formula & symmetry & case & theory & remark & result \\
\hline
YCoC & P42/mmc & - & DFT-HSE06 & doubtful & elastic stiffness constant C11 242.4 GPa; elastic stiffness constant C12 29.93 GPa; elastic stiffness constant C13 57.93 GPa; elastic stiffness constant C33 210.7 GPa; elastic stiffness constant C44 42.32 GPa \\
AgHf2N3 & P-3m1 & - & DFT (LDA) & doubtful: the cell is unstable against strain in DFT & elastic stiffness constant C11 402.0 GPa; elastic stiffness constant C12 165.9 GPa; elastic stiffness constant C13 116.1 GPa; elastic stiffness constant C33 227.9 GPa; elastic stiffness constant C44 -50.48 GPa \\
LuN2 & Fm-3m & - & DFT (LDA) & doubtful: the cell is unstable against strain in DFT & elastic stiffness constant C11 -25.05 GPa; elastic stiffness constant C12 258.5 GPa; elastic stiffness constant C44 52.41 GPa \\
MgAuBi & P63/mmc & - & PET-OMAD-S (machine-learned potential) & - & elastic stiffness constant C11 53.87 GPa; elastic stiffness constant C12 130.8 GPa; elastic stiffness constant C13 47.33 GPa; elastic stiffness constant C33 132.2 GPa; elastic stiffness constant C44 5.86 GPa \\
ZnNaAgSiTe4 & I-4 & constrained to the AgCuZnSiTe4 lattice & PET-MAD-S 1.6 (machine-learned potential) & - & elastic stiffness constant C11 66.64 GPa; elastic stiffness constant C12 52.82 GPa; elastic stiffness constant C13 57.56 GPa; elastic stiffness constant C33 73.84 GPa; elastic stiffness constant C44 -55.56 GPa \\
WGa8 & I4/mmm & - & DFT-PBEsol & doubtful: the cell is unstable against strain in DFT & elastic stiffness constant C11 49.12 GPa; elastic stiffness constant C12 127.5 GPa; elastic stiffness constant C13 67.97 GPa; elastic stiffness constant C33 139.3 GPa; elastic stiffness constant C44 -71.51 GPa \\
HfGeO4 & I-4m2 & constrained to the TiGeO4 lattice & SevenNet-l3i5+D3(BJ) (machine-learned potential) & - & elastic stiffness constant C11 439.6 GPa; elastic stiffness constant C12 201.1 GPa; elastic stiffness constant C13 228.8 GPa; elastic stiffness constant C33 290.0 GPa; elastic stiffness constant C44 -44.93 GPa \\
CdPd4O8 & R-3m & - & SevenNet-l3i5 (machine-learned potential) & - & elastic stiffness constant C11 185.0 GPa; elastic stiffness constant C12 98.12 GPa; elastic stiffness constant C13 39.40 GPa; elastic stiffness constant C33 69.79 GPa; elastic stiffness constant C44 -35.93 GPa \\
HfScIr2 & Fm-3m & - & DFT-r2SCAN & doubtful: the cell is unstable against strain in DFT & elastic stiffness constant C11 134.0 GPa; elastic stiffness constant C12 228.4 GPa; elastic stiffness constant C44 82.27 GPa \\
In4Cu4AgPd3 & P3m1 & - & PET-OMat-S (machine-learned potential) & - & elastic stiffness constant C11 140.8 GPa; elastic stiffness constant C12 112.2 GPa; elastic stiffness constant C13 70.77 GPa; elastic stiffness constant C33 155.8 GPa; elastic stiffness constant C44 -38.73 GPa \\
Mo3Ti3CN5 & P3m1 & - & PET-OMat-S (machine-learned potential) & - & elastic stiffness constant C11 433.3 GPa; elastic stiffness constant C12 183.2 GPa; elastic stiffness constant C13 238.4 GPa; elastic stiffness constant C33 400.9 GPa; elastic stiffness constant C44 -68.71 GPa \\
AgGaSe2 & R-3m & - & PET-OMat-S (machine-learned potential) & - & elastic stiffness constant C11 64.17 GPa; elastic stiffness constant C12 26.25 GPa; elastic stiffness constant C13 28.47 GPa; elastic stiffness constant C33 183.3 GPa; elastic stiffness constant C44 1.67 GPa \\
CaIn2Ge & Fm-3m & - & HSEsol & doubtful: the cell is unstable against strain in DFT & elastic stiffness constant C11 29.20 GPa; elastic stiffness constant C12 51.08 GPa; elastic stiffness constant C44 10.60 GPa \\
Al2Zn5Ca2 & P4/mmm & - & PET-OMAD-S (machine-learned potential) & - & elastic stiffness constant C11 71.34 GPa; elastic stiffness constant C12 34.93 GPa; elastic stiffness constant C13 48.95 GPa; elastic stiffness constant C33 61.95 GPa; elastic stiffness constant C44 -200.2 GPa \\
Sc2CaTe4 & I422 & constrained to the CaAl2Te4 lattice & DFT-PBEsol & - & elastic stiffness constant C11 32.01 GPa; elastic stiffness constant C12 23.48 GPa; elastic stiffness constant C13 24.90 GPa; elastic stiffness constant C33 115.6 GPa; elastic stiffness constant C44 -27.49 GPa \\
ReTi8 & I4/mmm & - & DFT-PBEsol & doubtful: the cell is unstable against strain in DFT & elastic stiffness constant C11 -175.1 GPa; elastic stiffness constant C12 440.3 GPa; elastic stiffness constant C13 106.7 GPa; elastic stiffness constant C33 180.9 GPa; elastic stiffness constant C44 46.56 GPa \\
AlZn7 & Fm-3m & - & PET-OMAD-S (machine-learned potential) & - & elastic stiffness constant C11 159.0 GPa; elastic stiffness constant C12 85.86 GPa; elastic stiffness constant C44 -3.07 GPa \\
Ag5F4Br & I4/m & - & PET-MAD-S 1.6 (machine-learned potential) & - & elastic stiffness constant C11 77.64 GPa; elastic stiffness constant C12 68.57 GPa; elastic stiffness constant C13 35.94 GPa; elastic stiffness constant C33 78.06 GPa; elastic stiffness constant C44 -4.76 GPa \\
Cr3MnTe4 & P-42m & - & PET-OMat-S (machine-learned potential) & - & elastic stiffness constant C11 8.88 GPa; elastic stiffness constant C12 13.85 GPa; elastic stiffness constant C13 7.85 GPa; elastic stiffness constant C33 27.42 GPa; elastic stiffness constant C44 0.55 GPa \\
Al4GaN2Sb3 & R3m & - & PET-OMat-S (machine-learned potential) & - & elastic stiffness constant C11 14.17 GPa; elastic stiffness constant C12 65.14 GPa; elastic stiffness constant C13 59.60 GPa; elastic stiffness constant C33 126.1 GPa; elastic stiffness constant C44 15.67 GPa \\
InKBr3 & R-3 & constrained to the KInCl3 lattice & DFT-PBEsol & - & elastic stiffness constant C11 40.24 GPa; elastic stiffness constant C12 47.79 GPa; elastic stiffness constant C13 31.27 GPa; elastic stiffness constant C33 22.55 GPa; elastic stiffness constant C44 -35.28 GPa \\
WZnSi2 & I-4m2 & - & DFT-r2SCAN & doubtful: the cell is unstable against strain in DFT & elastic stiffness constant C11 148.8 GPa; elastic stiffness constant C12 293.4 GPa; elastic stiffness constant C13 98.69 GPa; elastic stiffness constant C33 265.1 GPa; elastic stiffness constant C44 -0.67 GPa \\
WFe2Pt & I-4m2 & - & EAM (force field) & - & elastic stiffness constant C11 135.8 GPa; elastic stiffness constant C12 241.3 GPa; elastic stiffness constant C13 203.8 GPa; elastic stiffness constant C33 301.2 GPa; elastic stiffness constant C44 89.08 GPa \\
In5Zr4Zn & P4/mmm & - & PET-OMAD-S (machine-learned potential) & - & elastic stiffness constant C11 133.6 GPa; elastic stiffness constant C12 56.56 GPa; elastic stiffness constant C13 81.77 GPa; elastic stiffness constant C33 90.71 GPa; elastic stiffness constant C44 -72.55 GPa \\